Computed values

## NiO6SrTe [No. 149], at 600 K
r²SCAN+U results
median free path of the heat carriers: 14 nm
median heat-carrier speed: 2.9 km s⁻¹
median τ of heat-carrying phonons: 5.4 ps